compound & symmetry & theory & result \\
\hline
BiNbO₈Sc₂ & Cmmm, no. 65 & r²SCAN & magnitude of the Sc quadrupole coupling constant 12.5 MHz; highest Sc NQR frequency 2.67 MHz; zz component of the Nb electric-field-gradient tensor in its principal axis system 11.5 ×10²¹ V/m²; asymmetry parameter η of the Nb EFG tensor 0.66; magnitude of the Nb quadrupole coupling constant 89.0 MHz; highest Nb NQR frequency 14.3 MHz \\
Bi7O5F11 & C2 & r2SCAN shifted to the HSE06 gap & direct absorption edge (α = 1 μm⁻¹) 5.42 eV; theoretical optical absorption onset relative to Eg 0.11 eV; direct absorption edge (α = 10 μm⁻¹) 5.77 eV; α_dir(589 nm) 0.00 per μm; photovoltaic efficiency limit of a 0.5 μm film from direct optical transitions 0.0 % \\
O₂RaTl₂ & R3̄m, no. 166 & r2SCAN+rVV10 & average Bader volume of Tl 29.7 Å³; average Bader volume of Ra 25.9 Å³; average Bader volume of O 15.1 Å³ \\
Hf₃Mn₂Pd & P4/mmm, no. 123 & r²SCAN & density of states at the Fermi energy including spin-orbit interaction 0.33 per eV per atom \\
Ac₂MnRaS₅ & I4/mcm, no. 140 & r2SCAN+rVV10 & zz component of the Ra electric-field-gradient tensor in its principal axis system -8.08 ×10²¹ V/m²; asymmetry parameter η of the Ra EFG tensor 0.00; zz component of the Mn electric-field-gradient tensor in its principal axis system -3.29 ×10²¹ V/m²; asymmetry parameter η of the Mn EFG tensor 0.00; magnitude of the Mn quadrupole coupling constant 26.3 MHz; highest Mn NQR frequency 7.88 MHz \\
HfMgZn₁₁ & C2/m, no. 12 & r²SCAN & average interband contribution to Im(ε) in the 800–2500 nm range 41 \\
BaCaO₆SrW & Cm, no. 8 & r²SCAN & electron effective mass along the b axis 0.88 mₑ; electron effective mass in a direction tilted 6 degrees from the c axis 0.99 mₑ; electron eff. mass (6° off the (100) normal) 1.5 mₑ \\
Al₂GaPd₈ & C2/m, no. 12 & r²SCAN & ΔHf -0.62 eV atom⁻¹ \\